## Al3In3P4Sb2 (space group P1), neutral native antimony interstitial (Sb(i)), supercell size: 48 atoms
mTASK results
total spin magnetic moment of the cell: 1 Bohr magnetons
maximum site-projected spin moment: 0.229 Bohr magnetons

## MgYNi2Si2 (space group P-3m1), (10-10) surface, 17.4 Å film
DFT (PBEsol) results
work function Φ: 4.75 eV